Simulation summary

We ran r²SCAN+rVV10 on Li<sub>2</sub>AgSbBr<sub>6</sub> (R3) and found that its conduction-band effective mass is 1.20 m₀.
When V<sub>2</sub>RuIr (P2<sub>1</sub>/m) is calculated with DFT (r2SCAN), the V 3d contribution to N(E<sub>F</sub>) in states per eV per V atom is 0.77, the Ru 4d contribution to N(E<sub>F</sub>) in states per eV per Ru atom is 0.30 and the Ir 5d contribution to N(E<sub>F</sub>) in states per eV per Ir atom is 0.25.
When antiperovskite AgMn3N (Pm-3m) is calculated with DFT (r2SCAN), the CIELAB lightness L* is 73, the CIELAB a* is 4, the CIELAB yellow-blue coordinate b* is -1 and the chroma C* is 4.
We ran DFT (r2SCAN) on Sr<sub>2</sub>AuGa<sub>4</sub>Ge<sub>3</sub> (P-4m2) and found that its plasma energy is 4.51 eV, its root-mean-square Fermi velocity is 7.26 ×10⁵ m/s, its bulk resistivity × electron mean free path is 20.3 ×10⁻¹⁶ Ω m², its minimum plasma energy ħω_p is 1.54 eV, its max. plasma freq. is 5.41 eV and its electrical resistivity times electron mean free path (ρ·λ) for transport along the best axis is 14.6 ×10⁻¹⁶ Ω m².
When Y<sub>2</sub>MnO<sub>2</sub>Se<sub>2</sub> (Cmc2<sub>1</sub>) is calculated with r²SCAN shifted to the HSE06 gap, the RI at 589 nm (along a) is 2.61, the index of refraction along b at a wavelength of 589 nm is 2.68 and the refractive index n in the crystallographic c direction at λ = 589 nm is 2.48.
We ran DFT (r2SCAN) on YbPu(PO<sub>4</sub>)<sub>2</sub> (C2) and found that its volume per atom is 12.4 Å³/atom.
We ran DFT (r2SCAN) on La<sub>4</sub>IrCu<sub>3</sub> (Pmm2) and found that its saturation magnetisation μ_0M_s is 0.023 T and its electron spin polarisation at ε<sub>F</sub> is -6 %.
When Ba<sub>2</sub>AgAs (Fm-3m) is calculated with r²SCAN+rVV10, the average Ba Bader charge is 1.25 e, the average Ag Bader charge is -0.82 e and the average As Bader charge is -1.68 e.